Simulation summary

PBE0-D3(BJ)/SMD//B3LYP-D4 predicts that the aqueous-phase oxidation of GaCl$_{2}$(H$_{2}$O)-NH$_{2}$ (a model cluster for GaN) with Br$_{2}$ at the Ga-N bond (3 further explicit waters, etchant at 1 mol/L) (remark: this method missed its lab check; includes the metal's uptake of water; the metal may hold too few waters) has a Gibbs energy change ΔG for forming the prereaction complex from the separated reactants at 25 °C of 23.2 kJ/mol and a free energy of the product complex with respect to the isolated reactants at 25 °C of 16.3 kJ/mol. r2SCAN predicts that the As–H complex (As$_{\mathrm{N}}$–H$_{\mathrm{i}}$) in GaN (charge -1, Cs symmetry, local vibrational mode: the 3rd highest of 3) has a proportion of the vibrational mode's kinetic energy localised on the hydrogen of the defect of 0.93 and an angle between the c axis and the displacement of the defect H atom of 19 °.